tetragonal Pb2NbSnS6 (P4/mmm, #123) by vdW-DF-C09 -> calculated VBM–CBM gap 0.0 eV